DFT results

Crystal  Symmetry  System  Theory  Remark  Result
Bi$_{2}$CaO$_{4}$(010) surface  Fdd2, no. 43  8.9 Å thick film  HSE12s  -  calculated min. direct gap 3.447 eV
Ni2InGa2  P-3m1  -  DFT-LDA  -  near-Fermi-level density of states (DOS, window half-width ≈ 0.2 eV) 0.328 states/eV per atom
Cu$_{2}$Ni$_{2}$Ru(0001) surface  R-3m, no. 166  10.2 Å thick film  r2SCAN+rVV10  -  near-Fermi-level density of states (DOS, window half-width ≈ 0.2 eV) 0.783 states/eV per atom
Al$_{4}$As$_{3}$Sb  I-42m, no. 121  Sb-site Sn (Sn$_{\mathrm{Sb}}$), 1 out of 4  DFT (PBEsol)  doubtful  net magnetic moment of the simulation cell (spin only) 0.259 Bohr magnetons; maximum local spin moment 0.065 Bohr magnetons